At the HSE06 ΔSCF on r2SCAN geometries level, a Ga atom (neighbours O at 1.83, 1.86 and 1.87 Å; H at 1.55 Å; nearest metal Ga at 3.04 Å; 1.55 Å from the defect) at an O vacancy holding one H (charge -1; as H on metal; the missing O was bonded to 3 Ga; nearest metals Ga at 1.3 Å, Ga at 1.6 Å, Ga at 2.6 Å, Ga at 3.5 Å and Ga at 3.5 Å) in Ga2O3 in the amorphous state (remark: not checked against measurements; a learned potential made the glass; metals trap two of the electrons, and in HSE06 such forms are almost never as stable as charge +1; without the cell's charged background, about 0.2 eV higher per unit of positive charge) shows a ΔEB(Ga 2p) with respect to the pristine-film Ga average of -0.06 eV.

At the r2SCAN ΔSCF level, a Ga atom (with a share of the trapped electrons; neighbours O at 1.89, 1.95 and 2.02 Å; nearest metal Zn at 2.52 Å; 1.55 Å from the defect) at an O vacancy (charge 0; the missing O was bonded to 1 Ga and 3 Zn; nearest metals Zn at 1.5 Å, Ga at 1.5 Å, Zn at 2.0 Å, Zn at 2.3 Å and Zn at 3.4 Å) in amorphous 1:3:6 indium-gallium-zinc oxide (remark: not checked against measurements; a learned potential made the glass) shows a ΔEB(Ga 2p) with respect to the pristine-film Ga average of -0.19 eV.

According to HSE06 ΔSCF on r2SCAN geometries, a Ga atom (neighbours O at 1.85, 1.87 and 1.92 Å; H at 1.60 Å; nearest metal Ga at 2.97 Å; 1.6 Å from the defect) at interstitial H (charge -1; as H on metal; nearest metals Ga at 1.6 Å, Zn at 2.0 Å, Ga at 2.8 Å, In at 3.0 Å and Ga at 3.3 Å) in InGaZnO4 in the amorphous state (remark: not checked against measurements; a learned potential made the glass; usually not the lowest form at this charge; includes a lasting rearrangement of the glass; without the cell's charged background, about 0.2 eV higher per unit of positive charge) has a ΔEB(Ga 2p) with respect to the pristine-film Ga average of 0.02 eV.

According to HSE06 ΔSCF on r2SCAN geometries, a Ga atom (neighbours O at 1.88, 1.88, 1.95, 1.99 and 2.02 Å; nearest metal Ga at 3.03 Å) in amorphous In-Ga-Zn oxide (In:Ga:Zn = 2:2:1) (defect-free, quenched sample 7) (remark: not checked against measurements; a learned potential made the glass) has a ΔEB(Ga 2p) with respect to the pristine-film Ga average of -0.20 eV.

According to PBEsol ΔSCF on HSE06 geometries, a Ga atom (bonded to 5 O at 1.79 to 2.21 Å; 1.0 Å into the amorphous InGaZn4O7 from the interface) in a stack of amorphous Al2O3 on amorphous InGaZn4O7 (remark: atoms' shifts narrowly missed their lab check; one small model of the interface) has a Ga 2p binding energy shift relative to the average inside the amorphous InGaZn4O7 of -0.14 eV, a Ga 2p BE shift due to initial-state effects, relative to the average BE inside the a-InGaZn4O7 layer of -0.31 eV and a final-state contribution to the Ga 2p core-level shift relative to the mean line inside the amorphous InGaZn4O7 of 0.17 eV.

At the LAK ΔSCF on r2SCAN geometries level, the nearest metal to an H on metal at an O vacancy holding one H (charge +1) in amorphous 5:1:6 indium-gallium-zinc oxide (remark: not checked against measurements; a learned potential made the glass; without the cell's charged background, about 0.2 eV higher per unit of positive charge) shows a site-averaged Ga 2p CLS (4 Ga sites, site BE minus mean Ga BE in the defect-free film) of 0.32 eV, a minimum Ga 2p core-level binding-energy shift over 4 Ga sites (relative to the Ga mean in the defect-free film) of 0.13 eV, a Ga 2p BE shift vs. the defect-free film's Ga mean (highest of 4 sites occupied by Ga) of 0.51 eV, a site-averaged In 3d CLS (4 In sites, site BE minus mean In BE in the defect-free film) of 0.20 eV, a minimum In 3d core-level binding-energy shift over 4 In sites (relative to the In mean in the defect-free film) of 0.10 eV and an In 3d BE shift vs. the defect-free film's In mean (highest of 4 sites occupied by In) of 0.36 eV.

According to PBEsol ΔSCF on HSE06 geometries, a Ga atom (bonded to 5 O at 1.86 to 2.02 Å; 0.9 Å into the amorphous InGaZnO4 from the interface) in a stack of bilayer of a-Al2O3 on top of a-InGaZnO4 (remark: atoms' shifts narrowly missed their lab check; one small model of the interface) has a Ga 2p binding energy shift relative to the average inside the amorphous InGaZnO4 of -0.18 eV, a Ga 2p BE shift due to initial-state effects, relative to the average BE inside the a-InGaZnO4 layer of -0.38 eV and a final-state contribution to the Ga 2p core-level shift relative to the mean line inside the amorphous InGaZnO4 of 0.20 eV.

According to r2SCAN ΔSCF, a Ga atom (neighbours O at 1.91, 1.94, 1.99, 2.00, 2.01 and 2.33 Å; nearest metal Ga at 2.82 Å) in amorphous 1:4:1 indium-gallium-zinc oxide (undefected host, quenched structure no. 1) (remark: not checked against measurements; a learned potential made the glass) has a ΔEB(Ga 2p) with respect to the pristine-film Ga average of -0.27 eV.

At the HSE06 ΔSCF on r2SCAN geometries level, a Ga atom (neighbours O at 1.87, 1.89, 1.93 and 1.94 Å; H at 1.81 Å; nearest metal In at 3.02 Å; 1.81 Å from the defect) at interstitial H (charge -1; as H on metal; nearest metals Ga at 1.8 Å, In at 1.8 Å, Zn at 2.5 Å, In at 2.8 Å and Ga at 2.8 Å) in amorphous 4:2:3 indium-gallium-zinc oxide (remark: not checked against measurements; a learned potential made the glass; usually not the lowest form at this charge; without the cell's charged background, about 0.2 eV higher per unit of positive charge) shows a ΔEB(Ga 2p) with respect to the pristine-film Ga average of 0.07 eV.

At the LAK ΔSCF on r2SCAN geometries level, a Ga atom (neighbours O at 1.94, 1.99, 1.99, 2.11 and 2.13 Å; H at 1.71 Å; nearest metal Ga at 2.87 Å; 1.71 Å from the defect) at an O vacancy holding two H (charge 0; as two H on metals; the missing O was bonded to 2 In and 1 Ga; nearest metals In at 1.8 Å, Ga at 2.1 Å, In at 2.4 Å, Ga at 3.1 Å and Zn at 3.4 Å) in amorphous 3:1:2 indium-gallium-zinc oxide (remark: not checked against measurements; a learned potential made the glass; includes a lasting rearrangement of the glass) shows a ΔEB(Ga 2p) with respect to the pristine-film Ga average of -0.18 eV.

At the HSE06 ΔSCF on r2SCAN geometries level, a Ga atom (neighbours O at 1.85, 1.89, 1.91 and 2.03 Å; H at 1.67 Å; nearest metal Ga at 2.79 Å; 1.67 Å from the defect) at an O vacancy holding one H (charge -1; as H on metal; the missing O was bonded to 2 In and 2 Ga; nearest metals Ga at 2.0 Å, In at 2.1 Å, In at 2.2 Å, Ga at 2.2 Å and In at 3.5 Å) in amorphous 3:2:1 indium-gallium-zinc oxide (remark: not checked against measurements; a learned potential made the glass; metals trap two of the electrons, and in HSE06 such forms are almost never as stable as charge +1; without the cell's charged background, about 0.2 eV higher per unit of positive charge) shows a ΔEB(Ga 2p) with respect to the pristine-film Ga average of -0.48 eV.

According to r2SCAN ΔSCF, the point defect As(i) in gallium monoarsenide (GaAs) (charge -1, atom: Ga with 4 As at 2.34 to 2.49 Å, 2.3 Å from the defect) (remark: such values missed their lab check, which had only other elements; one k-point can split like atoms by about 0.3 eV) has a ΔEB(Ga 2p) relative to the perfect crystal of -0.58 eV, an initial-state contribution to the Ga 2p core-level shift relative to the perfect crystal of -0.48 eV and a core-hole screening component of the gallium 2p XPS chemical shift vs. the defect-free crystal of -0.10 eV.

According to HSE06 ΔSCF, a Ga atom (bonded to 4 O at 1.79 to 1.88 Å; 1.1 Å into the amorphous InGaZnO4 from the interface) in a stack of bilayer of a-HfO2 on top of a-InGaZnO4 (remark: atoms' shifts narrowly missed their lab check; one small model of the interface) has a Ga 2p binding energy shift relative to the average inside the amorphous InGaZnO4 of -0.23 eV.

At the r2SCAN ΔSCF level, a Ga atom (neighbours O at 1.82, 1.86 and 1.88 Å; H at 1.57 Å; nearest metal Zn at 3.04 Å; 1.57 Å from the defect) at interstitial H (charge -1; as H on metal; nearest metals Ga at 1.6 Å, Ga at 2.2 Å, Ga at 3.0 Å, Zn at 3.1 Å and Zn at 3.3 Å) in amorphous Ga-Zn oxide (Ga:Zn = 1:1) (remark: not checked against measurements; a learned potential made the glass; usually not the lowest form at this charge; without the cell's charged background, about 0.2 eV higher per unit of positive charge) shows a ΔEB(Ga 2p) with respect to the pristine-film Ga average of -0.22 eV.

According to HSE06 ΔSCF on r2SCAN geometries, Ga on N's site in wurtzite GaN (P63mc) (charge -2, atom: Ga with 4 Ga at 2.18 Å, part of the defect) (remark: such values missed their lab check, which had only other elements) has a ΔEB(Ga 2p) relative to the perfect crystal of -3.59 eV.

According to r2SCAN ΔSCF on HSE06 geometries, a Ga atom (bonded to 3 As at 2.43 to 2.46 Å; 0.0 Å from the defect's centre; 1.3 Å into the In0.5Ga0.5As from the interface) at a Ga dangling bond (backed by three As) (charge +1; 1.3 Å into the In0.5Ga0.5As from the interface) in a stack of In0.5Ga0.5As(110)–Al2O3 interface structure (remark: atoms' shifts narrowly missed their lab check; one small model of the interface; the alloy is an ordered stand-in) has an EB(Ga 2p) − ⟨EB⟩(Ga 2p inside defect-free In0.5Ga0.5As) of 0.63 eV.

At the r2SCAN ΔSCF on HSE06 geometries level, a Ga atom (bonded to 4 O at 1.84 to 1.88 Å; 6.5 Å into the amorphous In3GaZn2O8 from the interface) in a stack of bilayer of a-HfO2 on top of a-In3GaZn2O8 (remark: atoms' shifts narrowly missed their lab check; one small model of the interface) shows a Ga 2p binding energy shift relative to the average inside the amorphous In3GaZn2O8 of 0.02 eV.

At the r2SCAN ΔSCF level, a Ga atom (neighbours O at 1.80, 1.80, 1.85 and 1.91 Å; nearest metal Zn at 2.98 Å; 2.42 Å from the defect) at interstitial H (charge +1; as a hydroxyl; nearest metals Ga at 2.4 Å, Zn at 2.5 Å, Ga at 3.2 Å, In at 3.3 Å and In at 3.6 Å) in amorphous 1:1:2 indium-gallium-zinc oxide (remark: not checked against measurements; a learned potential made the glass; without the cell's charged background, about 0.2 eV higher per unit of positive charge) shows a ΔEB(Ga 2p) with respect to the pristine-film Ga average of 0.17 eV.

At the PBEsol ΔSCF on HSE06 geometries level, a Ga atom (bonded to 1 H at 1.83 Å and 4 N at 1.99 to 2.02 Å; bonded to the added H; 1.6 Å into the Al0.25Ga0.75N from the interface at the Ga face (0001) of GaN) at interstitial H (charge -1; 2.3 Å into the Al0.25Ga0.75N from the interface at the Ga face (0001) of GaN) in a stack of Al0.25Ga0.75N grown pseudomorphically on GaN(0001) (remark: atoms' shifts narrowly missed their lab check; one small model of the interface; the alloy is an ordered stand-in) shows a Ga 2p core-level shift relative to the same atom in the defect-free structure of -0.70 eV, a contribution of initial-state effects to the gallium 2p XPS shift compared with the same atom without the defect of -0.70 eV and a final-state contribution to the Ga 2p core-level shift relative to the same atom without the defect of 0.00 eV.

According to r2SCAN ΔSCF, a Ga atom (neighbours O at 1.87, 1.88 and 1.91 Å; H at 1.52 Å; nearest metal Ga at 3.01 Å; 1.52 Å from the defect) at interstitial H (charge -1; as H on metal; nearest metals Ga at 1.5 Å, Zn at 2.2 Å, Zn at 2.3 Å, Zn at 2.9 Å and Zn at 3.4 Å) in Ga-Zn-O in the amorphous phase (Ga:Zn at. ratio 1:2) (remark: not checked against measurements; a learned potential made the glass; usually not the lowest form at this charge; without the cell's charged background, about 0.2 eV higher per unit of positive charge) has a ΔEB(Ga 2p) with respect to the pristine-film Ga average of -0.17 eV.

At the HSE06 ΔSCF on r2SCAN geometries level, a Ga atom (neighbours O at 1.82, 1.87 and 1.89 Å; H at 1.57 Å; nearest metal Ga at 2.85 Å; 1.57 Å from the defect) at an O vacancy holding one H (charge +1; as H on metal; the missing O was bonded to 2 Ga and 1 Zn; nearest metals Ga at 1.8 Å, Zn at 2.0 Å, Ga at 2.5 Å, Zn at 3.1 Å and Ga at 3.3 Å) in Ga-Zn-O in the amorphous phase (Ga:Zn at. ratio 2:1) (remark: not checked against measurements; a learned potential made the glass; without the cell's charged background, about 0.2 eV higher per unit of positive charge) shows a ΔEB(Ga 2p) with respect to the pristine-film Ga average of -0.07 eV.

According to r2SCAN ΔSCF, the metal atom (of those within 4 Å) whose 1s level changes most at interstitial H (charge +1) in In-Ga-O in the amorphous phase (In:Ga at. ratio 1:5) (remark: not checked against measurements; a learned potential made the glass; without the cell's charged background, about 0.2 eV higher per unit of positive charge; some sites include a lasting rearrangement of the glass) has a site-averaged Ga 2p CLS (7 Ga sites, site BE minus mean Ga BE in the defect-free film) of 0.22 eV, a minimum Ga 2p core-level binding-energy shift over 7 Ga sites (relative to the Ga mean in the defect-free film) of -0.17 eV, a Ga 2p BE shift vs. the defect-free film's Ga mean (highest of 7 sites occupied by Ga) of 0.69 eV, a site-averaged Ga 2p CLS in 4-fold oxygen coordination (4 sites, site BE minus mean Ga BE in the defect-free film) of 0.19 eV and a site-averaged Ga 2p CLS in 5-fold oxygen coordination (3 sites, site BE minus mean Ga BE in the defect-free film) of 0.24 eV.

At the r2SCAN ΔSCF on HSE06 geometries level, a Ga atom (bonded to 6 O at 1.91 to 2.22 Å; 0.1 Å into the β-Ga2O3 from the interface) in a stack of a-Al2O3/(-201) β-Ga2O3 heterostructure (remark: atoms' shifts narrowly missed their lab check; one small model of the interface; the glass has partly ordered) shows a Ga 2p core-electron binding energy (CEBE) minus its mean inside the β-Ga2O3 of -0.29 eV.

At the HSE06 ΔSCF on r2SCAN geometries level, a Ga atom (neighbours O at 1.82, 1.89, 1.91 and 1.92 Å; nearest metal Ga at 3.11 Å; 1.91 Å from the defect) at an O vacancy (charge +2; the missing O was bonded to 4 Ga; nearest metals Ga at 1.9 Å, Ga at 2.1 Å, Ga at 2.2 Å, Ga at 2.4 Å and Ga at 3.6 Å) in amorphous Ga-Zn oxide (Ga:Zn = 5:1) (remark: not checked against measurements; a learned potential made the glass; without the cell's charged background, about 0.2 eV higher per unit of positive charge) shows a ΔEB(Ga 2p) with respect to the pristine-film Ga average of 0.55 eV.

According to r2SCAN ΔSCF on HSE06 geometries, a Ga atom (bonded to 5 O at 1.85 to 2.21 Å; 6.8 Å into the amorphous InGa3Zn2O8 from the interface) in a stack of bilayer of a-HfO2 on top of a-InGa3Zn2O8 (remark: atoms' shifts narrowly missed their lab check; one small model of the interface) has a Ga 2p binding energy shift relative to the average inside the amorphous InGa3Zn2O8 of 0.33 eV.

At the r2SCAN ΔSCF level, the point defect C(As) in CuAu-I ordered In0.5Ga0.5As (In and Ga in alternate (001) planes (the real alloy is mostly random), charge -1, atom: Ga with 1 C at 2.03 Å and 3 As at 2.54 to 2.57 Å, 2.0 Å from the defect) (remark: such values missed their lab check, which had only other elements; one k-point can split like atoms by about 0.3 eV) shows a ΔEB(Ga 2p) relative to the perfect crystal of -0.36 eV, an initial-state contribution to the Ga 2p core-level shift relative to the perfect crystal of -0.41 eV and a core-hole screening component of the gallium 2p XPS chemical shift vs. the defect-free crystal of 0.05 eV.

At the LAK ΔSCF on r2SCAN geometries level, a Ga atom (with a share of the trapped electrons; neighbours O at 1.83, 1.88 and 2.03 Å; nearest metal In at 2.70 Å; 2.69 Å from the defect) at an O vacancy holding one H (charge -1; as H on metal; the missing O was bonded to 1 In and 2 Ga; nearest metals Ga at 1.8 Å, In at 2.0 Å, Ga at 2.7 Å, Ga at 3.0 Å and Ga at 3.5 Å) in In-Ga-O in the amorphous phase (In:Ga at. ratio 3:1) (remark: not checked against measurements; a learned potential made the glass; it may ionize in a larger cell; metals trap two of the electrons, and in HSE06 such forms are almost never as stable as charge +1; without the cell's charged background, about 0.2 eV higher per unit of positive charge) shows a ΔEB(Ga 2p) with respect to the pristine-film Ga average of -0.64 eV.

At the HSE06 ΔSCF on r2SCAN geometries level, a Ga atom (with a share of the trapped electrons; neighbours O at 1.84, 1.89 and 1.96 Å; nearest metal Zn at 2.35 Å; 3.86 Å from the defect) at interstitial H (charge -1; as a hydroxyl; nearest metals Zn at 2.4 Å, Zn at 2.4 Å, Zn at 2.4 Å, Ga at 2.9 Å and Zn at 2.9 Å) in amorphous Ga-Zn oxide (Ga:Zn = 1:5) (remark: not checked against measurements; a learned potential made the glass; metals trap two of the electrons, and in HSE06 such forms are almost never as stable as charge +1; without the cell's charged background, about 0.2 eV higher per unit of positive charge) shows a ΔEB(Ga 2p) with respect to the pristine-film Ga average of -0.87 eV.